Simulation summary

HSE06 run on TiVC (space group P4/nmm, tetragonal), on the lattice of TiVN finished: computed band gap = 0.00 eV
HISS run on BiSe2S3F (space group P1, triclinic) finished: computed band gap = 0.40 eV
PBEsol run on PdSe2F (space group C222_1, orthorhombic) finished: computed band gap = 0.00 eV
r²SCANh run on Zn3SSeTe (space group Cm, monoclinic), +1.12% shear strain between [001] and [010] finished: computed band gap = 2.21 eV